[PET-OMat-S (machine-learned potential)] Pb5Se4Te in C2/m: VRH shear modulus G = 21.63 GPa, Hill-averaged Young's modulus = 55.42 GPa
[PET-OMat-S (machine-learned potential)] CoNi3Si8 in Pm-3m, neutral antisite Ni on the Si sublattice, 24-atom cell, μ_i = μ_i(pure element): formation energy = 0.23 eV
[LDA] W2Mo in P-3m1, neutral Mo vacancy defect, 27-atom supercell, Mo-rich conditions (remark: doubtful: it includes the strain energy of another functional's geometry): formation energy = 3.48 eV
[GGA-PBE] WTiC2 in R-3m: DOS near E_F (about ±0.4 eV) = 0.346 states/eV per atom
[GGA-PBE] GaAlNP in R3m, (11-20) surface, 5.3 Å film: calculated E_g = 0.66 eV
[GGA-PBE] Ta2Nb2CN3 in Cmm2: ρ = 11.28 g/cc, mean distance to the closest neighbouring atom = 2.230 Å, lattice constant a = 5.760 Å, b-axis lattice constant = 5.957 Å, length of lattice vector c = 5.165 Å, average distance from N to its 6 nearest neighbors = 2.246 Å
[PBE+D3(BJ)] bulk Janus 3R-MoSSe: hole conductivity effective mass (directional harmonic mean) = 0.767 m0
[MACE-MPA-0 (machine-learned potential)] MgCdZnO3 in P3m1: V/N = 13.8 Å³ per atom